First-principles data

formula; system; functional; remark; result
amorphous HfO2 with a surface F density of 6.7 nm⁻²; reaction F* + MoO2Cl2 → MoO2FCl2* (bound by one of its O in the place of that F), cell footprint 1.19 nm², gas pressure set to 10 Pa; transition-state theory on ωB97M-V//r2SCAN+rVV10; "r2SCAN+rVV10 missed its lab check on sticking probabilities; a lower path may exist; includes a rearrangement of the surface; one patch of a glass that a learned potential made; the product can fall back, so it assumes a further step that takes 1 s; the slab has a lower form; with estimated vibrations"; "log10(net TOF / s⁻¹) at 150 °C, without competing reactions -4.9; log10(net TOF / s⁻¹) at 250 °C, without competing reactions -5.5; log10(net TOF / s⁻¹) at 350 °C, without competing reactions -6.7; log10(net TOF / s⁻¹) at 450 °C, without competing reactions -7.6"
bare Ru(0001) slab; "reaction HfCp2Me2 → C12H15Hf* + H* (by C-H scission; HfCp2Me2 = bis(cyclopentadienyl)dimethylhafnium) at a full inhibitor layer of trimethoxy(propyl)silane (bound by Si(nPr)(OMe)3 → SiC6H15O3* + ½ H2; 1.9 per nm²), in-plane cell area 1.57 nm²"; r2SCAN+rVV10; "an unconfirmed saddle; the inhibitors move aside, over an unknown barrier"; "length of the reacting C–H bond in the transition-state structure 1.52 Å; length of the reacting H–Ru bond in the transition-state structure 1.66 Å; length of the reacting C–Ru bond in the transition-state structure 2.07 Å"
clean TiN(100); "(1,3-cyclohexadiene)(p-cymene)ruthenium adsorbed on a full inhibitor layer of acetic acid (bound by AcOH → C2H3O2* + ½ H2; 5.6 per nm²), less one molecule per cell,, in-plane cell area 1.78 nm²"; r2SCAN+rVV10; not checked against measurements; adsorption energy of the intact molecule, negative when bound -1.10 eV
bare W(110) slab; "reaction TaCl5 → TaCl4* + Cl* at a full inhibitor layer of butanethiol (bound by BuSH → C4H9S* + ½ H2; 6.1 per nm²), in-plane cell area 1.48 nm²"; r2SCAN+rVV10; "not checked against measurements; the inhibitors move aside, over an unknown barrier"; reaction energy to the adsorbed products, relative to the separated reactants 1.57 eV